Calculated properties

dissociation of adsorbed CH3CH2I into adsorbed C2H5 and I on Mo(110) with 1.7 preadsorbed ethylbenzene molecules per nm², 1.75 nm² cell, PhEt: ethylbenzene by r2SCAN+rVV10//rev-vdW-DF2 (remark: the same calculation in rev-vdW-DF2 missed its lab check on clean surfaces' barriers; a structure isn't fully relaxed; the search may have missed a lower arrangement of the layer; any barrier to entering the layer is left out) → apparent activation barrier, referenced to the gas-phase reactant -1.31 eV
fluorinated (-111) facet of m-ZrO2 carrying 18.0 F per square nanometre, ligand transfer F* + SiCl3(CH3) → Cl* + SiFCl2(CH3), which hands Cl to a top Zr atom (originally bonded to 5 F and 3 O), 1.33 nm² surface cell by r2SCAN+rVV10 (remark: the starting site has a lower form; the surface is metastable, as it has a lower form) → r(Cl-Zr) at the TS, bond formed 2.72 angstrom, r(Si-F) at the TS, bond formed 1.92 angstrom, r(Si-Cl) at the TS, bond broken 2.26 angstrom, r(F-Zr) at the TS, bond broken 2.03 angstrom, lower bound on the magnitude of the transition-state imaginary frequency 47 1/cm
wurtzite AlN (space group P63mc), Cr on Al's site, charge +2, spin 1/2, about Cs symmetry by DD-PBE0 on HSE06 geometries → total aluminum spin population 0.04 electrons, total chromium spin population 1.08 electrons, total nitrogen spin population -0.12 electrons
oxygen vacancy with 2 incorporated hydrogen atoms near the interface of monoclinic HfO2(001) on amorphous SiO2, located in the monoclinic-phase HfO2, 2.5 Å off interface #1 by HSE (remark: one site in one model; not checked against measurements) → binding energy (positive if bound) relative to 2 separate atoms of interstitial H 4.7 Å into the monoclinic HfO2 (Fermi level at mid-gap of monoclinic HfO2) 1.58 eV, binding energy (positive if bound) relative to 2 separate atoms of interstitial H 4.7 Å into the monoclinic HfO2 (Fermi level at the CBM of monoclinic HfO2) 0.63 eV
zinc-blende gallium(III) arsenide, (C(As) + S(As)) complex, defect charge of 0 by r²SCAN (remark: such values missed their lab check, which had only other elements; one k-point can split like atoms by about 0.3 eV) → initial-state Ga 2p core-level binding-energy shift relative to the perfect crystal, averaged over 2 atoms 6.4 Å from the defect center -0.13 eV
ZrO2:Al (tetragonal P42/nmc, 12.5 cat.% Al, compensating V_O at 3.12% of O sites, dopants sequentially filling adjacent cation planes ⊥ polar-phase c axis), fully relaxed Zr28Al4O62 supercell by LDA (remark: the same calculation in r2SCAN+rVV10 missed its lab check; the polar phase is strongly distorted) → energy relative to the polar o-phase (Pca2_1) -27.1 meV per formula unit
interstitially incorporated Rh in amorphous Ge2As3Se5, q = +2, midgap Fermi level, mean over the most stable site in each supercell by PBEsol on r2SCAN geometries (remark: not checked against measurements; a learned potential made the glass; the guest binds to a flaw of the glass in some cells; charge or spin leaves the guest in some cells; an electronic state is unsure; the glass settled further in some cells) → formation energy in the Rh-rich limit (bulk Rh reference) 0.51 eV, incorporation energy relative to an isolated Rh atom -6.16 eV
reactant complex (RC) for the ligand-exchange reaction TiH2F2 + AlH3 → TiH3F + AlH2F in the gas phase, singlet state by PBE0-D3(BJ)//ωB97X-D3(BJ) (remark: not checked against measurements) → enthalpy relative to the separated reactants at 298 K -157.2 kJ/mol
pristine (111) facet of Rh, ordered monolayer of the thiol C11H25NS (R-SH → RS* + ½ H2, R = 11-aminoundecyl), coverage 4.02 molecules nm⁻², 1 per surface cell by r2SCAN+rVV10 on rev-vdW-DF2 geometries (remark: not checked against measurements) → average reaction energy per adsorbate (uncoated surface and gas as reference, negative = favourable) -3.18 eV, Φ_bare 5.24 eV
indium zinc oxide (amorphous, 1 In per 2 Zn), Zn atom (bonded to 4 O; 3.38 Å from the defect) at interstitial H (charge -1; as a hydroxyl; nearest metals Zn at 2.3 Å, Zn at 2.5 Å, In at 2.6 Å, In at 2.6 Å and In at 2.8 Å) by HSE06 on r2SCAN geometries (remark: such values missed their lab check; a learned potential made the glass; it may ionize in a larger cell; metals trap two of the electrons, and in HSE06 such forms are almost never as stable as charge +1; includes a lasting rearrangement of the glass) → C_Q(⁶⁷Zn) -9.1 MHz
bare MgO(100) surface, one impact of a neutral 25 eV Ar atom, incident along the normal, aimed at a point 0.1 Å from the highest Mg atom, on a line that passes 0.10 Å from Mg at the top and 0.09 Å from O 2.1 Å below the top, slab at 0 K, at the moment of the greatest force on the projectile by RPBE on r2SCAN geometries (remark: not checked against measurements; one trajectory, not a mean) → system potential energy measured from that of the unperturbed target and the free projectile 11.89 eV
reaction NH* + O* → OH* + N* on Si-terminated CoSi2(111) precovered with 9.9 N per nm², surface cell area 1.12 nm² by harmonic transition-state theory on rev-vdW-DF2 (remark: this method missed its lab check on clean surfaces' barriers; the surface itself rearranges; the layer rearranges into a higher form than its reference, and a lower one may exist; the program warned about an electronic state; may include a further rebuilding of the surface) → common logarithm of the rate constant of the back reaction in s⁻¹ per site, at 300 °C and unit coverages 9.3
ordered In0.5Ga0.5As, recoil event initiated on the indium sublattice, [1 0.68 -0.52] kick in CuAu-ordered zinc blende, 144-atom cell, T = 0 K, struck atom bonded to 4 As, 62° from the nearest bond, line passing 1.3 Å from the As atom 4.7 Å ahead by r2SCAN molecular dynamics (remark: not checked against measurements) → stored defect energy after relaxation (10.9 eV PKA) 4.80 eV, stored defect energy after relaxation (11.9 eV PKA) 4.92 eV
ordered Hf0.5Zr0.5O2 (space group Pc, monoclinic), Pt(Hf) defect, polar orthorhombic phase, Hf and Zr in alternate (001) planes, charge -1, spin 1/2, about C1 symmetry, nucleus: Hf with 7 O at 2.06 to 2.25 Å, 3.57 Å from the atom with the most spin by DD-PBE0 on HSE06 geometries → site spin magnetisation (Voronoi-cell integration) 0.000 electrons
amorphous Ga-Zn oxide (Ga:Zn = 1:1), O atom (neighbours Ga at 1.80 Å (which has 4 O), Zn at 1.91 Å (4 O), Zn at 1.95 Å (5 O)), defect-free, quenched sample 6, 1 eV broadening, energy scale calibrated to ZnO's measured peak by LAK with a full core hole on r2SCAN geometries (remark: not checked against measurements; a learned potential made the glass) → O K-edge XAS peak cross-section (1st of 3 peaks) 1.02 Mb, oxygen K-edge photoabsorption cross section at peak 2 of 3 0.64 Mb, σ_abs at the 3rd of 3 O K-edge peaks 0.43 Mb
diamond cubic Si (space group Fd-3m), C on Si's site next to In on Si's site, net spin 1 μB at charge 0 and 0 μB at charge -1 by HSE (remark: depends on the cell's size) → acceptor level (0/1-) above Ev 0.09 eV, acceptor level (0/1-) below Ec 1.05 eV
SiO2(101) (α-cristobalite, 4.9 single silanols/nm²), band of the rock of CH3 bonded to C (mixed with the C-C stretch of CH3 bonded to C; the 3rd highest in wavenumber of 5 such; 4 modes per cell) at the reacting site after the step O-SiMe3* + [AlMe2(OiPr)]2 → O-Al2Me3(OiPr)2* + SiMe4 (earlier: SiMe3(NMe2) binds at O-H and loses NMe2 as HNMe2), cell area 1.6 nm² by r2SCAN+rVV10 (remark: the product may have lower forms) → fraction of the band's vibrational character from the assigned motion 72 %
an O vacancy near the interface of HfO2/SiO2 on Si0.75Ge0.25(001) strained to Si, 0.9 Å into the amorphous SiO2 from interface 1, the upper (001) face of Si0.75Ge0.25 against SiO2, at a site bonded to 2 Si, Fermi level at the VBM of Si0.75Ge0.25, against O2 molecules by HSE (remark: one site in one model; not checked against measurements) → formation energy of the 0 charge state 5.27 eV
diamond-cubic germanium, Hg(Ge) defect, ground-state structure at each charge state q by HSE → relaxation volume at charge -2, Fermi level at the top of the valence band 12.6 Å³, ΔV_rel (q = -2, EF = EC) -3.6 Å³, formation energy shift per percent of tensile biaxial (001) strain, q = -2, at EF = EV -74 meV/%, strain coefficient of the formation energy for uniaxial stress along [110], tension positive, charge state q = -2, EF = VBM -36 meV/%
GaSb (space group F-43m), recoiling Sb atom, bonded to 4 Ga, 144-atom cell at 0 K, kicked along [0.17 -1 0.01], 48° from pointing at a bonded neighbour, on a line that passes 1.8 Å from the Ga atom 4.8 Å ahead by r2SCAN molecular dynamics → peak kinetic energy of any non-PKA atom (17.2 eV recoil) 2.2 eV, peak kinetic energy of any non-PKA atom (18.8 eV recoil) 3.3 eV, peak kinetic energy of any non-PKA atom (20.6 eV recoil) 4.6 eV
the reaction TaI5* + Si* → TaI4* + SiI* on Si-terminated TaSi2(10-12) precovered with 11.8 Si per nm², 1.53 nm² cell by optB88-vdW//rev-vdW-DF2 (remark: the same calculation in rev-vdW-DF2 missed its lab check on clean surfaces' barriers; an adsorbed state may be short-lived; the surface itself rearranges; the barrier may be too high, as the path starts above the reactants' lowest state) → activation energy relative to the separately adsorbed reactants 0.84 eV
layered hexagonal GaN alloyed with Be and Si (8.33% and 8.33% of the cation sublattice, respectively), flat layers imposed, zero pressure, one Ga40Be4Si4N48 SQS by r2SCAN+rVV10 (remark: not checked against measurements) → a 3.235 angstrom, lattice parameter c 4.705 angstrom
reaction Ni(EtCp)* → Ni(cyclo[C(CHCH3)CHCHCHCH])* + H* on Al-terminated NiAl(100) by RPBE//rev-vdW-DF2 (remark: this method puts whole depositions too far uphill) → ΔE of reaction with adsorbates at infinite separation 0.21 eV
amorphous phase of Zr2Al2O7, reaction Al-O + H2 → Al-H + H-O of one molecule with one Al-O bond, lowest of all such bonds tested by rev-vdW-DF2 on r2SCAN+rVV10 geometries (remark: barely checked against measurements; a learned potential made the glass; probably about 0.2 eV too low, to judge by coupled cluster on molecules; the search is unsure in glasses with a metal) → energy of the activated complex relative to the free gas and the bare glass 1.31 eV